First-principles data

Task: estimate the PBE result for BaZnSiO4 in Cc.
Answer: E$_{f}$ -2.5 eV atom⁻¹

Q: What does PBE give for Ga$_{3}$Ag$_{5}$Mg$_{2}$ in R$\bar{3}$m?
A: The E$_{f}$ is -0.1 eV atom⁻¹.

Task: estimate the r²SCAN+rVV10 result for Fe$_{3}$Ti$_{2}$Sb$_{2}$ in R3m.
Answer: E$_{f}$ -0.2 eV atom⁻¹

Q: What does r²SCAN+rVV10 give for antiperovskite AlLa$_{3}$C?
A: The E$_{f}$ is -0.3 eV atom⁻¹.

Q: What does r2SCAN give for CsPH$_{2}$ in P2$_{1}$?
A: The E$_{f}$ is -0.4 eV atom⁻¹.

Q: What does r2SCAN give for Fe$_{4}$Ni$_{11}$S$_{16}$ in P3m1?
A: The E$_{f}$ is -0.5 eV atom⁻¹.

Q: What does r2SCAN give for Gd$_{2}$O$_{2}$Te in I4/mmm?
A: The E$_{f}$ is -3.2 eV atom⁻¹.

Task: estimate the optB86b-vdW result for BiNdOSe$_{2}$ in P4/nmm.
Answer: E$_{f}$ -1.7 eV atom⁻¹

Task: estimate the r2SCAN result for InLiRb$_{2}$F$_{6}$ in Fm$\bar{3}$m.
Answer: E$_{f}$ -3.0 eV atom⁻¹

Task: estimate the PBE result for glaserite-type V$_{2}$LuK$_{3}$O$_{8}$.
Answer: E$_{f}$ -2.6 eV atom⁻¹

Task: estimate the r²SCANh result for Nowotny–Juza ZnLiP.
Answer: E$_{f}$ -0.7 eV atom⁻¹

Q: What does r2SCAN give for Y3CoNi8 in R-3m?
A: The E$_{f}$ is -0.3 eV atom⁻¹.

Q: What does r²SCAN+rVV10 give for Ga$_{3}$InHg$_{2}$Te$_{8}$ in P$\bar{4}$?
A: The E$_{f}$ is -0.3 eV atom⁻¹.

Task: estimate the r2SCAN result for FeNb$_{2}$B$_{2}$H in P4/mbm.
Answer: E$_{f}$ -0.6 eV atom⁻¹

Q: What does HSEsol give for PtRb$_{2}$As$_{2}$ in Cmcm?
A: The E$_{f}$ is -0.6 eV atom⁻¹.

Q: What does r2SCAN give for ScTa3S6 in P6322?
A: The E$_{f}$ is -1.5 eV atom⁻¹.

In experiments on ThS2 (Pnma), the formation enthalpy is -149.3 kcal/mol (298 K, emf).
Task: estimate the r2SCAN result for ThS$_{2}$ in P$\bar{6}$2m.
Answer: E$_{f}$ -2.3 eV atom⁻¹

Q: What does r2SCAN give for BiCaLi in Pnma?
A: The E$_{f}$ is -1.0 eV atom⁻¹.

Task: estimate the r2SCAN result for FeAsS in Fdd2.
Answer: E$_{f}$ -0.3 eV atom⁻¹

Q: What does r2SCAN give for Fe$_{2}$YbSi$_{2}$ in I4/mmm?
A: The E$_{f}$ is -0.5 eV atom⁻¹.

Task: estimate the r²SCANh result for YSr$_{2}$SbO$_{6}$ in Fm$\bar{3}$m.
Answer: E$_{f}$ -2.9 eV atom⁻¹

Task: estimate the r2SCAN result for Mg3TiH8 in Pm-3m.
Answer: E$_{f}$ -0.3 eV atom⁻¹

Q: What does PBE give for Cu2MnF6 in P-3m1?
A: The E$_{f}$ is -1.7 eV atom⁻¹.

Q: What does r2SCAN give for Lu$_{2}$CeSi$_{2}$C in P4/mmm?
A: The E$_{f}$ is -0.6 eV atom⁻¹.